Computed values

Compound & Space group & Case & Functional & Remark & Result \\
\hline
wurtzite gallium nitride & P63mc & N on the Ga site, charge -1, spin 1/2, about Cs symmetry, nucleus: N with 3 Ga at 1.85 to 1.86 Å, 2.65 Å from the atom with the most spin & HSE06 & - & a_iso(¹⁴N) 13.5 MHz; b(¹⁴N) in A∥ = a + 2b 2.83 MHz; ¹⁴N nuclear quadrupole coupling constant -2.15 MHz; EFG asymmetry parameter η 0.23; spin-up minus spin-down electron count in the atom's Voronoi cell 0.052 electrons; atomic s spin population ρ_s (PAW sphere) 0.005 electrons \\
beta-Si3N4 & P63/m & interstitial N, charge -2, spin 1/2, about C1 symmetry, nucleus: N with 3 Si at 1.70 to 1.86 Å, 2.07 Å from the atom with the most spin & PBEsol on HSE06 geometries & this charge is never the stable one & a_iso(¹⁴N) 9.09 MHz; b(¹⁴N) in A∥ = a + 2b 18.1 MHz; ¹⁴N nuclear quadrupole coupling constant 0.45 MHz; spin-up minus spin-down electron count in the atom's Voronoi cell 0.339 electrons \\